With DFT (PBEsol), we obtain for MnNi4Ge6 [I-42m] (remark: without LO-TO splitting) a highest-frequency Γ mode without LO–TO splitting of 314 cm-1.

Calculations on Mo2WGe2 [P4/mbm] with DFT (PBEsol) (remark: without LO-TO splitting) yield a highest-frequency Γ mode without LO–TO splitting of 312 cm-1.

Calculations on BaCdIrZn6 [P3m1] with r2SCAN meta-GGA (remark: without LO-TO splitting) yield a highest-frequency Γ mode without LO–TO splitting of 179 cm-1.

Calculations on ordered Ba0.75Ca0.25Te [P4/mmm] with DFT-LDA (remark: without LO-TO splitting) yield a highest-frequency Γ mode without LO–TO splitting of 165 cm-1.

Calculations on KCuF6 [R-3] with PET-MAD-S 1.6 (machine-learned potential) (remark: without LO-TO splitting) yield a highest-frequency Γ mode without LO–TO splitting of 666 cm-1.

Calculations on Au2AsPS8 [P-4] with MACE-MPA-0 (machine-learned potential) (remark: without LO-TO splitting) yield a highest-frequency Γ mode without LO–TO splitting of 377 cm-1.

With PET-OMat-S (machine-learned potential), we obtain for Mo2P3 [C2/m] (remark: without LO-TO splitting) a highest-frequency Γ mode without LO–TO splitting of 455 cm-1.

With rVV10, we obtain for C2H6Br2SSe [P2_1/c] (external pressure of 1 GPa) (remark: without LO-TO splitting) a highest-frequency Γ mode without LO–TO splitting of 3098 cm-1.

Calculations on C23H11F5Se2S2 [P-1] with r2SCAN+D3(BJ) (remark: without LO-TO splitting) yield a highest-frequency Γ mode without LO–TO splitting of 3263 cm-1.

With PET-OMat-S (machine-learned potential), we obtain for SnReS4 [Pmma] (remark: without LO-TO splitting) a highest-frequency Γ mode without LO–TO splitting of 457 cm-1.

Calculations on Ti3MoAl8 [Cm] with PET-OMat-S (machine-learned potential) (remark: without LO-TO splitting) yield a highest-frequency Γ mode without LO–TO splitting of 392 cm-1.

With rVV10, we obtain for CAl4I6O [R3m] (remark: without LO-TO splitting) a highest-frequency Γ mode without LO–TO splitting of 2025 cm-1.

With rVV10, we obtain for alpha-krypton difluoride (external pressure of 2 GPa) (remark: without LO-TO splitting) a highest-frequency Γ mode without LO–TO splitting of 471 cm-1.

Calculations on VNiSi [P-62m] with DFT (PBEsol) (remark: not the ground state; without LO-TO splitting) yield a highest-frequency Γ mode without LO–TO splitting of 446 cm-1.

With PET-MAD-S 1.6 (machine-learned potential), we obtain for BaMoSe3 [Pm-3m] (remark: without LO-TO splitting) a highest-frequency Γ mode without LO–TO splitting of 226 cm-1.

Calculations on CsH3Zn2S2O10 [C2/m] with DFT (PBEsol) (remark: without LO-TO splitting) yield a highest-frequency Γ mode without LO–TO splitting of 3722 cm-1.

With SevenNet-l3i5 (machine-learned potential), we obtain for Mg3WNi12 [P4/mmm] (remark: without LO-TO splitting) a highest-frequency Γ mode without LO–TO splitting of 323 cm-1.

Calculations on BaBi2Ga2O7 [R32] with MACE-MPA-0 (machine-learned potential) (remark: without LO-TO splitting) yield a highest-frequency Γ mode without LO–TO splitting of 743 cm-1.

Calculations on TiAg2Al [P4/mmm] with DFT (PBEsol) (remark: without LO-TO splitting) yield a highest-frequency Γ mode without LO–TO splitting of 246 cm-1.

Calculations on Mg2ZnAl [P4mm] with DFT (PBEsol) (remark: without LO-TO splitting) yield a highest-frequency Γ mode without LO–TO splitting of 254 cm-1.

With DFT-LDA, we obtain for BiSb3P4Te4 [P1] (remark: without LO-TO splitting) a highest-frequency Γ mode without LO–TO splitting of 379 cm-1.

With PET-OMat-S (machine-learned potential), we obtain for AuNa2AsS4 [Pmn2_1] (remark: without LO-TO splitting) a highest-frequency Γ mode without LO–TO splitting of 420 cm-1.

Calculations on La3Cu2Zn4 [C2/m] with DFT (PBEsol) (remark: without LO-TO splitting) yield a highest-frequency Γ mode without LO–TO splitting of 179 cm-1.

Calculations on Ir8Fe [I4/mmm] with PET-OMat-S (machine-learned potential) (remark: without LO-TO splitting) yield a highest-frequency Γ mode without LO–TO splitting of 202 cm-1.

With MACE-MPA-0 (machine-learned potential), we obtain for Sc2TiLaO6 [R3] (remark: without LO-TO splitting) a highest-frequency Γ mode without LO–TO splitting of 576 cm-1.

With PET-OMat-S (machine-learned potential), we obtain for Fe4CoCu3B4 [Amm2] (remark: without LO-TO splitting) a highest-frequency Γ mode without LO–TO splitting of 529 cm-1.

With DFT (PBEsol), we obtain for Nb4MoIr3 [I4/mmm] (remark: without LO-TO splitting) a highest-frequency Γ mode without LO–TO splitting of 244 cm-1.

Calculations on NbSnS2Se2 [P-3m1] with rVV10 (remark: without LO-TO splitting) yield a highest-frequency Γ mode without LO–TO splitting of 336 cm-1.

With r2SCAN meta-GGA, we obtain for HfTaNb [P3m1] (remark: without LO-TO splitting) a highest-frequency Γ mode without LO–TO splitting of 144 cm-1.

Calculations on NaTl2TaSe4 [I-42m] with DFT (PBEsol) (remark: without LO-TO splitting) yield a highest-frequency Γ mode without LO–TO splitting of 270 cm-1.

With DFT (PBEsol), we obtain for CaTiCl6 [R-3] (remark: without LO-TO splitting) a highest-frequency Γ mode without LO–TO splitting of 330 cm-1.

Calculations on C6H28N6S6Ge2 [P-1] with MACE-MPA-0 (machine-learned potential) (remark: without LO-TO splitting) yield a highest-frequency Γ mode without LO–TO splitting of 3265 cm-1.